Simulation summary

r2SCAN gives sodium manganese plutonium sulfide (Na4MnPu3S8) (R-3m) a magnetic moment of 0.6 μB per atom.

r2SCAN gives magnesium iron rhodium silicide (Mg2FeRh5Si2) (P4/mbm) a magnetic moment of 0.5 μB per atom.

r2SCAN gives Ni5Rh2Cu2 intermetallic (C2/m) a magnetic moment of 0.6 μB per atom.

r2SCAN predicts that YbIr3B2 (P6/mmm) has a magnetic moment of 0.0 μB per atom.